DFT results

AlCaNi₂ (P6₃/mmc); r2SCAN; real part of the dielectric constant at a wavelength of 633 nm: -3.3; absorptive part ε2 of the complex permittivity for 633 nm light: 10
Ca₃P₄Rh₄ (I4̄3m); r2SCAN; real part of the dielectric constant at a wavelength of 633 nm: 1.2; absorptive part ε2 of the complex permittivity for 633 nm light: 15